GFN1-xTB (tight binding) predicts that ordered In0.8Ga0.2P0.8As0.2 in I-4m2 (at 0.5 GPa) has a volume of 25.6 Å³/atom.
rev-vdW-DF2 gives Y2PdRh in P4/mmm a density of states within about 0.2 eV of the Fermi level of 0.619 states/eV per atom and a mean Fermi velocity of 5.138 10⁵ m/s.
GGA-PBEsol predicts that Ca4RuIrRh2N4 in Fmmm has a formation energy of -0.63 eV/atom.
WC predicts that W in Pm-3n (remark: doubtful) has a density of states within about 0.2 eV of the Fermi level of 0.364 states/eV per atom.
r²SCAN gives Hf2Mn3Fe in R-3m (uniaxially strained by +2% along [0001], zero transverse strain) a magnetic moment of 0.92 μB/atom.
MACE-MPA-0 (machine-learned potential) predicts that Ag2BiGaO4 in P-3m1 has a volume of 15.5 Å³/atom.
AM05 gives LiCoBr4 in I-4 a density of states within about 0.4 eV of the Fermi level of 0.520 states/eV per atom and a largest spin moment on one atom of 2.566 μB.
HSE06 gives Na2Ca2SbBi in P4mm (remark: without LO-TO splitting) a highest zone-center phonon of 208 cm-1.
HSE06 predicts that ZnTiO3 in Pnma has a calculated band gap of 3.79 eV. Measurements on ZnTiO3 (R-3) find a band gap of 3.1 eV.
EV93 predicts that NaLa2C3O9F in P-6m2 (remark: doubtful) has an electron effective mass of 6.03 m_e.
PET-OMat-S (machine-learned potential) predicts that ZrNiCuAl in P-6m2 (remark: without LO-TO splitting) has a highest zone-center phonon of 323 cm-1.
r²SCAN predicts that Hf3ZrZn2In2 in I4mm has a volume of 19.7 Å³/atom.